La3SnN (Imm2) | DFT (PBEsol) | B0: 54 GPa
Ba2Mg2Te3Se (Pm) | SevenNet-l3i5 (machine-learned potential) | B0: 38 GPa
Au7Ge (Fm-3m) | hybrid DFT (HSE06) | B0: 134 GPa
Pb4CaTe5 (I4/mmm) | PET-OMat-S (machine-learned potential) | B0: 38 GPa
Sc2GaAl3N6 (P3m1) | DFT (PBEsol) | B0: 236 GPa
Cs2SnCd2Te4 (C2/m) | DFT (PBEsol) | B0: 21 GPa
Mg2Zn5Te7 (R3m) | DFT (PBEsol) | B0: 45 GPa
Hf2Au3Rh (P4mm) | DFT (PBEsol) | B0: 186 GPa
ScTi5 (P-62m) | PET-OMAD-S (machine-learned potential) | B0: 90 GPa
TeSe5 (C2) | DFT (PBEsol) | B0: 30 GPa
GaSbSe4 (P-42c) | PET-OMat-S+D3(BJ) (machine-learned potential) | B0: 15 GPa
FePd5 (P-62m) | DFT (PBEsol) | B0: 201 GPa
W2Mo2Te3S3Se2 (Pm) | rVV10 (remark: doubtful: it relaxed to a cell whose proportions differ from the given one's by over 8%) | B0: 47 GPa
PdPt2Sn4 (Cm) | DFT (PBEsol) | B0: 120 GPa
Co3Pt6Ni2Pd (P-1) | EAM (force field) | B0: 237 GPa
Hf2Sn2Se3S5 (Cm) | PET-OMat-S+D3(BJ) (machine-learned potential) | B0: 38 GPa